[transition-state theory on optB88-vdW//r2SCAN+rVV10] clean Mo(110), reaction Mo(cht)(CO)3 → Mo(cht)(CO)3* (between the inhibitors; Mo(cht)(CO)3 = tricarbonyl(cycloheptatriene)molybdenum) at a full inhibitor layer of ethanol (bound by EtOH → C2H5O* + ½ H2; 5.9 per nm²), less one molecule per cell,, surface cell area 1.54 nm², p = 10 Pa (remark: not checked against measurements; from a constrained structure, not a true saddle; the inhibitors move aside, over an unknown barrier; the reference layer relaxed to a lower form; the top may be a constrained point on the way into the layer; with estimated vibrations): Arrhenius activation energy at 250 °C, relative to the adsorbed state = 1.14 eV, log10(k/s⁻¹) from the adsorbed state at 250 °C = -0.9, base-10 logarithm of the reverse rate coefficient in s⁻¹ at 250 °C = -26.1, log10 of the reactive uptake coefficient at 250 °C = -13.1
[transition-state theory on optB88-vdW//r2SCAN+rVV10] amorphous WO3 with 4.1 × 10¹⁴ OH/cm² (model of W native oxide), reaction O-H* + Ru(C6H6)(chd) → O-Ru(C6H6)(chd·H)* (Ru(C6H6)(chd) = (benzene)(1,3-cyclohexadiene)ruthenium), surface cell area 1.46 nm², p = 10 Pa (remark: r2SCAN+rVV10 missed its lab check on sticking probabilities; a lower path may exist; one patch of a glass that a learned potential made; the saddle may be that of another motion): Arrhenius activation energy at 250 °C, relative to the adsorbed state = 0.28 eV, log10(k/s⁻¹) from the adsorbed state at 250 °C = 10.0, base-10 logarithm of the reverse rate coefficient in s⁻¹ at 250 °C = 9.8, log10 of the gross forward rate per site in s⁻¹ at 250 °C, not corrected for the reverse reaction = 4.1